When interstitial O at the coincidence interface of RhAl(110) with O-terminated α-quartz SiO2(0001) (interfacial solute density of one atom per 1.25 nm², 10:6 surface cells in coincidence at 0°, SiO2 side strained by 0.9% and -1.1%) is calculated with RPBE (remark: the same calculation in r2SCAN missed its lab check; an idealized interface, with no sites tried inside the SiO2; the partner has distorted; the conductor would break within itself first; the fracture surfaces are metastable; the bare oxygen-rich face may have a lower form), the Rice-Wang change in the work of separation per solute atom (negative if embrittling) (solute on the RhAl fracture surface) is -2.00 eV.
When Sn at the coincidence-lattice interface between Ru(0001) and Al-terminated α-Al2O3(0001) (interfacial solute density of one atom per 0.76 nm², 3:1 surface cells in coincidence at 30°, Al2O3 side strained by -1.6% and -1.6%) is calculated with r²SCAN (remark: this method missed its lab check; an idealized interface, with no sites tried inside the Al2O3; the cell's two interfaces act on each other across the thin layer; a lower structure may exist; a lower, rearranged form isn't counted), the Rice-Wang change in the work of separation per solute atom (negative if embrittling) (solute on the Ru fracture surface) is -2.49 eV and the change in the work of separation per area (solute on the Ru fracture surface) is -0.52 J/m².
We ran RPBE on Hf at a Σ = 11 (332)[1-10] symmetric tilt GB in body-centred cubic Mo (one segregated atom for every 0.93 nm² of boundary) (remark: only its sign in r2SCAN was checked against measurements) and found that its Rice-Wang change in the work of separation per solute atom (negative if embrittling) (solute at its most stable site on either fracture surface) is -0.08 eV.
We ran RPBE on yttrium at the commensurate interface between Cu(111) and the Ta-terminated (0001) surface of trigonal Ta2N (interfacial solute density of one atom per 0.72 nm², 13:9 surface cells in coincidence at 13.9°, Ta2N side strained by -1.2% and -1.2%) (remark: the same calculation in r2SCAN missed its lab check; an idealized interface, with no sites tried inside the Ta2N; the conductor would break within itself first) and found that its Rice-Wang change in the work of separation per solute atom (negative if embrittling) (solute on the Ta2N fracture surface) is -0.58 eV.
When Ru at the coincidence interface of Mo(110) with Ti(0001) (one solute atom per 1.05 nm², matched at 15:14 surface cells, rotated by 0.4°, Ti strained by 1.4% and -0.6%) is calculated with RPBE (remark: the same calculation in r2SCAN missed its lab check; an idealized interface, with no sites tried inside the Ti; the partner has distorted; may depend strongly on the coverage; a lower, rearranged form isn't counted; the host has moments that may be an artifact), the Rice-Wang change in the work of separation per solute atom (negative if embrittling) (solute on the Mo fracture surface) is 1.57 eV.
We ran r²SCAN on sulfur at the coincidence-lattice interface between Ru(0001) and the O-terminated (0001) face of α-quartz SiO2 (interfacial solute density of one atom per 0.82 nm², 13:4 surface cells in coincidence at 13.9°, SiO2 side strained by -0.9% and -0.9%) (remark: this method missed its lab check; an idealized interface, with no sites tried inside the SiO2; the fracture surfaces are metastable; the bare oxygen-rich face may have a lower form) and found that its Rice-Wang change in the work of separation per solute atom (negative if embrittling) (solute on the Ru fracture surface) is -2.16 eV and its change in the work of separation per area (solute on the Ru fracture surface) is -0.42 J/m².
When C54 TiSi2 with Zn substituted on Si sites at the (131) twin boundary (one impurity atom per 0.73 nm², a being the shortest cell edge and c the longest) is calculated with GGA-PBEsol (remark: not checked against measurements), the Rice-Wang change in the work of separation per solute atom (negative if embrittling) (solute left where the cleavage finds it) is 0.03 eV.
When V in the symmetric tilt Σ3(112)/[1-10] GB of fcc Cu (one segregated atom for every 0.63 nm² of boundary) is calculated with r²SCAN (remark: only its sign was checked against measurements), the Rice-Wang change in the work of separation per solute atom (negative if embrittling) (solute left where the cleavage finds it) is 0.24 eV and the change in the work of separation per area (solute left where the cleavage finds it) is 0.06 J/m².
We ran RPBE on chlorine substituted on an Mo site at the coincidence interface of tetragonal MoSi2(110) with O-terminated low (α) quartz SiO2(0001) (interfacial solute density of one atom per 1.59 nm², 9:7 surface cells in coincidence at 19°, SiO2 side strained by 4.4% and 4%) (remark: the same calculation in r2SCAN missed its lab check; an idealized interface, with no sites tried inside the SiO2; the partner has distorted; a lower, rearranged form isn't counted; the conductor would break within itself first; the fracture surfaces are metastable; the bare oxygen-rich face may have a lower form) and found that its Rice-Wang change in the work of separation per solute atom (negative if embrittling) (solute on the MoSi2 fracture surface) is -1.20 eV.
We ran r²SCAN on C substitution for Si at the Si-terminated NiSi2(111) ∥ O-terminated α-quartz SiO2(0001) CSL interface (interfacial solute density of one atom per 0.88 nm², 7:4 surface cells in coincidence at 19.1°, SiO2 side strained by 2.4% and 2.4%) (remark: this method missed its lab check; an idealized interface, with no sites tried inside the SiO2; the partner has distorted; may depend strongly on the coverage; the conductor would break within itself first; the bare oxygen-rich face may have a lower form) and found that its Rice-Wang change in the work of separation per solute atom (negative if embrittling) (solute on the NiSi2 fracture surface) is -0.44 eV and its change in the work of separation per area (solute on the NiSi2 fracture surface) is -0.08 J/m².
We ran r²SCAN on Mn substituting for Si at the tetragonal MoSi2(110)/N-terminated TiN(111) coincidence interface (interfacial solute density of one atom per 0.71 nm², 4:9 surface cells in coincidence at 0.1°, TiN side strained by 0.9% and 0.6%) (remark: this method missed its lab check; an idealized interface, with no sites tried inside the TiN; the host has moments that may be an artifact; the fracture surfaces are metastable) and found that its Rice-Wang change in the work of separation per solute atom (negative if embrittling) (solute on the MoSi2 fracture surface) is 0.10 eV and its change in the work of separation per area (solute on the MoSi2 fracture surface) is 0.02 J/m².
When molybdenum on the aluminum sublattice at the (113)[1-10] symmetric tilt CSL boundary (Σ = 11) in the L1_2 phase of Al3Sc (one segregated atom for every 1.11 nm² of boundary) is calculated with RPBE (remark: not checked against measurements), the Rice-Wang change in the work of separation per solute atom (negative if embrittling) (solute at its most stable site on either fracture surface) is 0.26 eV.
When Zn_Rh at the Σ3 (111)[1-10] STGB in CsCl-type RhAl (one segregated atom for every 0.61 nm² of boundary) is calculated with GGA-PBEsol (remark: not checked against measurements; the fracture surfaces are metastable), the Rice-Wang change in the work of separation per solute atom (negative if embrittling) (solute left where the cleavage finds it) is -0.73 eV.
When substitutional Mg at the Ir site of the Σ5 (310)[001] symmetric tilt grain boundary in CsCl-type IrAl (one segregated atom for every 0.85 nm² of boundary) is calculated with r²SCAN (remark: not checked against measurements), the Rice-Wang change in the work of separation per solute atom (negative if embrittling) (solute left where the cleavage finds it) is -1.45 eV, the change in the work of separation per area (solute left where the cleavage finds it) is -0.27 J/m² and the free-surface segregation energy from a substitutional site in bulk IrAl (negative if bound) (solute left where the cleavage finds it) is -2.51 eV.
When tantalum substituting for silicon at the Σ5 (310)[001] symmetric tilt grain boundary in fluorite CoSi2 (one segregated atom for every 0.89 nm² of boundary) is calculated with RPBE (remark: not checked against measurements; the fracture surfaces are metastable; the host has moments that may be an artifact), the Rice-Wang change in the work of separation per solute atom (negative if embrittling) (solute at its most stable site on either fracture surface) is -0.37 eV.
When W solute at the CSL-matched Cu(111)‖Ru(0001) interface (A = 0.72 nm² per solute, coincidence lattice of 13:12 surface meshes, azimuthal rotation 16.1°, Ru strained by -2.7% and -2.7%) is calculated with r²SCAN (remark: this method missed its lab check; an idealized interface, with no sites tried inside the Ru; the conductor would break within itself first), the Rice-Wang change in the work of separation per solute atom (negative if embrittling) (solute on the Cu fracture surface) is 1.21 eV and the change in the work of separation per area (solute on the Cu fracture surface) is 0.27 J/m².
When Ti at the Ir(111)/TiN(111) coincidence interface with N-terminated TiN (interfacial solute density of one atom per 1.02 nm², 16:13 surface cells in coincidence at 13.9°, TiN side strained by 0.8% and 0.8%) is calculated with GGA-PBEsol (remark: the same calculation in r2SCAN missed its lab check; an idealized interface, with no sites tried inside the TiN), the Rice-Wang change in the work of separation per solute atom (negative if embrittling) (solute on the TiN fracture surface) is 0.35 eV.
We ran RPBE on Ga at the coincidence interface of Cu(111) with N-terminated WC-type TaN(0001) (one solute atom per 0.66 nm², matched at 4:3 surface cells, rotated by 30°, TaN strained by -0.6% and -0.6%) (remark: the same calculation in r2SCAN missed its lab check; an idealized interface, with no sites tried inside the TaN; the fracture surfaces are metastable) and found that its Rice-Wang change in the work of separation per solute atom (negative if embrittling) (solute on the TaN fracture surface) is -0.22 eV.
When Ta at the coincidence interface of Ru(0001) with two sheets of graphene (one solute atom per 0.82 nm², matched at 13:16 surface cells, rotated by 13.9°, graphene strained by -1% and -1%) is calculated with r²SCAN+rVV10 (remark: the same calculation in r2SCAN missed its lab check; an idealized interface, with no sites tried inside the graphene), the Rice-Wang change in the work of separation per solute atom (negative if embrittling) (solute on the graphene fracture surface) is 7.83 eV and the change in the work of separation per area (solute on the graphene fracture surface) is 1.53 J/m².
When Pt at the Ru(0001)/β-Si3N4(0001) coincidence interface (interfacial solute density of one atom per 1.58 nm², 25:3 surface cells in coincidence at 30°, Si3N4 side strained by 2.6% and 2.6%) is calculated with RPBE (remark: the same calculation in r2SCAN missed its lab check; an idealized interface, with no sites tried inside the Si3N4; the fracture surfaces are metastable), the Rice-Wang change in the work of separation per solute atom (negative if embrittling) (solute on the Ru fracture surface) is -0.07 eV.
We ran GGA-PBEsol on Co on the Al sublattice at the Σ9 (221)[1-10] symmetric tilt GB of CsCl-ordered NiAl (one segregated atom for every 0.74 nm² of boundary) (remark: not checked against measurements; the cut leaves faces that lie above the crystal's plain ones) and found that its Rice-Wang change in the work of separation per solute atom (negative if embrittling) (solute at its most stable site on either fracture surface) is 0.07 eV.
When the Mo(110)/BCC Ta(110) coincidence interface doped with V (A = 0.63 nm² per solute, coincidence lattice of 9:8 surface meshes, azimuthal rotation 19.5°, Ta strained by 1.1% and 1.1%) is calculated with RPBE (remark: the same calculation in r2SCAN missed its lab check; an idealized interface, with no sites tried inside the Ta; an atom of the conductor has entered the other material), the Rice-Wang change in the work of separation per solute atom (negative if embrittling) (solute on the Mo fracture surface) is -0.04 eV.
We ran GGA-PBEsol on tungsten substituted for silicon at the Σ11 (113)[1-10] symmetrical tilt grain boundary in fluorite-structured NiSi2 (one segregated atom for every 0.72 nm² of boundary) (remark: not checked against measurements; the cut leaves faces that lie above the crystal's plain ones) and found that its Rice-Wang change in the work of separation per solute atom (negative if embrittling) (solute left where the cleavage finds it) is 2.37 eV.
We ran r²SCAN on Ti substituting for Sc at the coincidence interface of Al3Sc(111) with N-terminated wurtzite AlN(000-1) (one solute atom per 1.16 nm², matched at 4:13 surface cells, rotated by 13.9°, AlN strained by 3.2% and 3.2%) (remark: this method missed its lab check; an idealized interface, with no sites tried inside the AlN; the conductor would break within itself first; the fracture surfaces are metastable) and found that its Rice-Wang change in the work of separation per solute atom (negative if embrittling) (solute on the Al3Sc fracture surface) is -0.28 eV and its change in the work of separation per area (solute on the Al3Sc fracture surface) is -0.04 J/m².
When bcc W Σ5 (210)[001] symmetrical tilt grain boundary with Mg impurity (one segregated atom for every 0.90 nm² of boundary) is calculated with RPBE (remark: only its sign in r2SCAN was checked against measurements), the Rice-Wang change in the work of separation per solute atom (negative if embrittling) (solute at its most stable site on either fracture surface) is -1.92 eV.
When Mo-for-Cu substitution at the (112)[1-10] symmetric tilt grain boundary in the θ phase CuAl2 (one segregated atom for every 0.83 nm² of boundary) is calculated with r²SCAN (remark: not checked against measurements; the fracture surfaces are metastable), the Rice-Wang change in the work of separation per solute atom (negative if embrittling) (solute left where the cleavage finds it) is 1.05 eV, the change in the work of separation per area (solute left where the cleavage finds it) is 0.20 J/m² and the free-surface segregation energy from a substitutional site in bulk CuAl2 (negative if bound) (solute left where the cleavage finds it) is -0.12 eV.
We ran GGA-PBEsol on Ag at the coincidence interface of Ru(0001) with N-terminated TiN(111) (one solute atom per 1.01 nm², matched at 16:13 surface cells, rotated by 13.9°, TiN strained by 0.3% and 0.3%) (remark: the same calculation in r2SCAN missed its lab check; an idealized interface, with no sites tried inside the TiN) and found that its Rice-Wang change in the work of separation per solute atom (negative if embrittling) (solute on the TiN fracture surface) is -0.80 eV.
When H solute at the Σ5(310)[001] STGB in fcc Al (one segregated atom for every 1.01 nm² of boundary) is calculated with RPBE (remark: only its sign in r2SCAN was checked against measurements), the Rice-Wang change in the work of separation per solute atom (negative if embrittling) (solute at its most stable site on either fracture surface) is -0.57 eV.
When the Mn_Sc substitutional defect at the Al3Sc(111)/Ti(0001) coincidence-lattice interface (A = 0.87 nm² per solute, coincidence lattice of 1:4 surface meshes, azimuthal rotation 0°, Ti strained by -1.6% and -1.6%) is calculated with GGA-PBEsol (remark: the same calculation in r2SCAN missed its lab check; an idealized interface, with no sites tried inside the Ti; the conductor would break within itself first), the Rice-Wang change in the work of separation per solute atom (negative if embrittling) (solute on the Ti fracture surface) is 2.45 eV.
When P on the Si site at the Pnma NiSi(010)/bilayer graphene coincidence interface (one solute per 1.13 nm² of interface, 4:21 surface-cell match, rotation angle 12.6°, graphene under 2.4% and 1% in-plane strain) is calculated with RPBE+D4 (remark: the same calculation in r2SCAN missed its lab check; an idealized interface, with no sites tried inside the graphene), the Rice-Wang change in the work of separation per solute atom (negative if embrittling) (solute on the NiSi fracture surface) is 0.03 eV.
We ran RPBE on Zn at the Ru(0001)/Ti(0001) coincidence interface (A = 1.01 nm² per solute, coincidence lattice of 16:13 surface meshes, azimuthal rotation 13.9°, Ti strained by 2.2% and 2.2%) (remark: the same calculation in r2SCAN missed its lab check; an idealized interface, with no sites tried inside the Ti; the conductor would break within itself first) and found that its Rice-Wang change in the work of separation per solute atom (negative if embrittling) (solute on the Ti fracture surface) is -0.45 eV.
When Co replacing Ni at the (011) twin boundary in NiSi with the MnP structure (one segregated atom for every 0.66 nm² of boundary) is calculated with r²SCAN (remark: not checked against measurements), the Rice-Wang change in the work of separation per solute atom (negative if embrittling) (solute at its most stable site on either fracture surface) is 0.20 eV, the change in the work of separation per area (solute at its most stable site on either fracture surface) is 0.05 J/m² and the free-surface segregation energy from a substitutional site in bulk NiSi (negative if bound) (solute at its most stable site on either fracture surface) is 0.18 eV.